Calculated properties

| Compound | Case | Theory | Remark | Minimum principal static relative permittivity | Intermediate principal static relative permittivity | Largest principal static dielectric constant |
|---|---|---|---|---|---|---|
| (110) superlattice composed of the perovskites SrTiO3 and SrHfO3 | 3 and 1 cation planes alternating, σ = 0, space group P21, pseudocubic a ≤ b, monodomain, T = 0 K, strain held fixed | LDA | the same calculation in r2SCAN+rVV10 missed its lab check; the cell is polar, so this may be a frozen ferroelectric's response; omits the quantum motion that keeps real SrTiO3 non-polar | 56.1 | 73.6 | 109 |
| PbTiO3 (perovskite) | (111) film, ε_biax = +2%, Cm, pseudocubic axes ordered a ≤ b ≤ c, single domain, T = 0 K, constant strain | r²SCAN+rVV10 with PBEsol's Born charges and ε∞ | this method missed its lab check; the cell is polar, so this may be a frozen ferroelectric's response | 25.5 | 166 | 375 |
| Ruddlesden-Popper Sr5Ti4O13 with 2 K_Sr + 2 Ta_Ti in a supercell of 2 formula units | lowest-energy arrangement found, stress-free, space group C2, axes of the ideal Ruddlesden-Popper cell with a ≤ b, single domain at 0 K, clamped strain | LDA | the same calculation in r2SCAN+rVV10 missed its lab check; functionals disagree over twofold along one direction; the cell is polar, so this may be a frozen ferroelectric's response | 23.8 | 151 | 156 |
| Al-substituted BaZrO3 perovskite (2 Al replacing Zr, 1 O vacancy, 8-f.u. cell) | putative ground state (lowest found), stress-free, Amm2, pseudocubic a ≤ b ≤ c, single domain at 0 K, constant-strain (clamped) response | LDA | the same calculation in r2SCAN+rVV10 missed its lab check | 32.5 | 34.1 | 48.6 |
| perovskite SrZrO3 with 1 Al for Zr and 1 interstitial H in 8 formula units | lowest arrangement found, stress-free, space group P1, pseudocubic axes a ≤ b ≤ c, single domain at 0 K and fixed strain | r²SCAN+rVV10 with PBEsol's Born charges and ε∞ | this method missed its lab check; the cell is polar, so this may be a frozen ferroelectric's response | 26.4 | 30.6 | 50.1 |
| rutile TiO2 with 1 Ti replaced by Sc and 1 by P in a supercell of 16 formula units | T = 0 K, single domain, strain fixed at the zero-stress geometry, most favorable configuration found, SG Cm, ideal rutile cell axes, a ≤ b | PBEsol | the same calculation in r2SCAN+rVV10 missed its lab check; functionals disagree on whether it's polar; the cell is polar, so this may be a frozen ferroelectric's response; undoped rutile TiO2 comes out much too soft | 163 | 191 | 379 |
| CaTiO3 perovskite, 1 Ca replaced by K and 1 Ti replaced by Nb, 8 formula units | 1 SQS cell, unstressed, sp. gr. P1, apc ≤ bpc ≤ cpc, monodomain, 0 K, const. strain | r²SCAN+rVV10 with PBEsol's Born charges and ε∞ | this method missed its lab check; the perovskite cell's tilts and polarity may come from its cation order; the cell is polar, so this may be a frozen ferroelectric's response; r2SCAN+rVV10 overestimates undoped CaTiO3's permittivity | 93.7 | 210 | 229 |
| Nb-alloyed KTaO3 perovskite with 6 Nb on the Ta sublattice per 8 formula units | single special quasi-random structure, zero-stress relaxed, space group Cm (No. 8), pseudocubic axes with a ≤ b ≤ c, monodomain, 0 K, constant-strain conditions | r²SCAN+rVV10 with PBEsol's Born charges and ε∞ | this method missed its lab check; functionals disagree over twofold along one direction; the cell is polar, so this may be a frozen ferroelectric's response; one mode may be slightly unstable; the soft mode is very sensitive to the pseudopotentials | 45.5 | 71.6 | 83.9 |
| rutile TiO2 with 2 La for Ti and 1 W for Ti in 16 formula units | lowest arrangement found, stress-free, space group P1, the ideal rutile cell's axes a ≤ b, single domain at 0 K and fixed strain | PBEsol | the same calculation in r2SCAN+rVV10 missed its lab check; the rutile cell is partly reconstructed; the rutile cell can't hold a distortion that may lower it; the cell is polar, so this may be a frozen ferroelectric's response; undoped rutile TiO2 comes out much too soft | 29.5 | 62.3 | 74.2 |
| a (101) superlattice of rutile TiO2 and GeO2 | 2 and 2 cation planes in turn, stress-free, space group P21/c, the ideal rutile cell's axes, single domain at 0 K and fixed strain | LDA | the same calculation in r2SCAN+rVV10 missed its lab check; undoped rutile TiO2 comes out much too soft | 23.2 | 29.8 | 37.3 |
| perovskite (BaZrO3)_8 cell with 1 H inserted interstitially and Al occupying 1 of the Zr positions | minimum-energy configuration among those sampled, fully optimized, P1 symmetry, a ≤ b ≤ c in pseudocubic notation, monodomain, clamped-cell response at 0 K | LDA | the same calculation in r2SCAN+rVV10 missed its lab check; a very soft mode makes the permittivity uncertain along one axis; functionals disagree on whether it's polar; the cell is polar, so this may be a frozen ferroelectric's response | 39.8 | 41.0 | 48.2 |
| rock-salt SrO with 4 Ba for Sr in 16 formula units | one quasi-random cell, stress-free, space group P1, pseudocubic axes a ≤ b ≤ c, single domain at 0 K and fixed strain | LDA | the same calculation in r2SCAN+rVV10 missed its lab check | 27.5 | 28.2 | 33.5 |
| (Na, F) co-substituted perovskite SrZrO3 (1 Na on Sr sites and 1 F on O sites per 8 formula units) | lowest-energy configuration found, zero stress, space group Pm, pseudocubic axes a ≤ b ≤ c, single-domain response at 0 K and constant strain | r²SCAN+rVV10 with PBEsol's Born charges and ε∞ | this method missed its lab check; the cell is polar, so this may be a frozen ferroelectric's response; its force constants are noisier than usual | 29.9 | 34.9 | 37.3 |
| Ce-alloyed SrHfO3 perovskite with 1 Ce on the Hf sublattice per 8 formula units | fully relaxed, space group P-1, pseudocubic a ≤ b ≤ c, single-domain response at constant strain, 0 K | r²SCAN+rVV10 with PBEsol's Born charges and ε∞ | this method missed its lab check | 26.2 | 27.3 | 33.9 |
| Sc-substituted SrZrO3 perovskite (2 Sc replacing Zr, 1 O vacancy, 8-f.u. cell) | lowest-energy configuration found, zero stress, space group Pm, pseudocubic axes a ≤ b ≤ c, single-domain response at 0 K and constant strain | LDA | the same calculation in r2SCAN+rVV10 missed its lab check | 24.3 | 28.6 | 30.4 |
| (Na, Ta) co-substituted perovskite BaTiO3 (1 Na on Ba sites and 1 Ta on Ti sites per 8 formula units) | single special quasi-random structure, zero-stress relaxed, space group Cm (No. 8), pseudocubic axes with a ≤ b ≤ c, monodomain, 0 K, constant-strain conditions | LDA | the same calculation in r2SCAN+rVV10 missed its lab check; the cell is polar, so this may be a frozen ferroelectric's response | 51.5 | 81.4 | 94.9 |
| Gd/Ta co-substituted anatase TiO2 with 1 Gd and 1 Ta on the Ti sublattice per 16 f.u. | energetically most favorable arrangement found, stress-free cell (P1), referred to ideal anatase axes with a ≤ b, mechanically clamped single-domain response at 0 K | r²SCAN+rVV10 with PBEsol's Born charges and ε∞ | this method missed its lab check; the cell is polar, so this may be a frozen ferroelectric's response | 27.3 | 51.2 | 58.5 |
| rutile TiO2 with 1 Ti replaced by Be and 1 by W in a supercell of 16 formula units | lowest-energy configuration found, relaxed to zero stress, space group P1, ideal rutile axes with a ≤ b, single domain at 0 K and constant strain | PBEsol | the same calculation in r2SCAN+rVV10 missed its lab check; the rutile cell is partly reconstructed; the rutile cell can't hold a distortion that may lower it; the cell is polar, so this may be a frozen ferroelectric's response; undoped rutile TiO2 comes out much too soft | 109 | 138 | 250 |
| a (111) superlattice of perovskite BaTiO3 and BaSnO3 | 3 and 1 cation planes in turn, stress-free, space group C2, pseudocubic axes a ≤ b ≤ c, single domain at 0 K and fixed strain | r²SCAN+rVV10 with PBEsol's Born charges and ε∞ | this method missed its lab check; a very soft mode makes the permittivity uncertain normal to the layers; functionals disagree on whether it's polar; the cell is polar, so this may be a frozen ferroelectric's response | 56.0 | 57.9 | 730 |
| 16-formula-unit rock-salt MgO supercell with 2 Ti_Mg and 2 V_Mg | lowest-energy arrangement found, stress-free, space group C2/m, pseudocubic axes with a ≤ b ≤ c, single domain at 0 K, clamped strain | LDA | the same calculation in r2SCAN+rVV10 missed its lab check; r2SCAN+rVV10 misses the rise in permittivity seen in real (Be,Mg)O films | 10.6 | 15.5 | 18.9 |
| perovskite SrHfO3 with 1 Ge for Hf in 8 formula units | stress-free, space group P-1, pseudocubic axes a ≤ b ≤ c, single domain at 0 K and fixed strain | PBEsol | the same calculation in r2SCAN+rVV10 missed its lab check; functionals give different space groups | 28.2 | 28.4 | 42.1 |
| (110) superlattice composed of the perovskites SrTiO3 and SrZrO3 | 3 and 1 cation planes alternating, σ = 0, space group P21, pseudocubic a ≤ b, monodomain, T = 0 K, strain held fixed | PBEsol | the same calculation in r2SCAN+rVV10 missed its lab check; the cell is polar, so this may be a frozen ferroelectric's response; omits the quantum motion that keeps real SrTiO3 non-polar | 39.1 | 94.0 | 158 |
| (001) superlattice composed of the perovskites SrTiO3 and SrHfO3 | 1/3 layers, relaxed at zero stress, Pc, referred to pseudocubic axes, a ≤ b, uniform domain at 0 K, clamped | LDA | not checked against measurements; the cell is polar, so this may be a frozen ferroelectric's response; omits the quantum motion that keeps real SrTiO3 non-polar | 29.7 | 30.5 | 40.9 |